1. 2H-Ag, substitutional aluminum impurity (Al_Ag), 1 in 36: TM (remark: doubtful: it includes the strain energy of another functional's geometry) ΔE_sub -0.51 eV
2. BaPt4B4 (space group I4/m), Al substituting for B, 1 in 12: r2SCAN ΔE_sub -0.62 eV
3. In₆GaP₅As₂ (space group Cm), antimony-on-arsenic substitution (Sb_As) (site 1 of 2), 1 in 6: r2SCAN ΔE_sub 0.68 eV
4. Ba₂LaTaO₆ (space group R3̄), nitrogen-on-oxygen substitution (N_O), 1 in 18: r2SCAN ΔE_sub 5.38 eV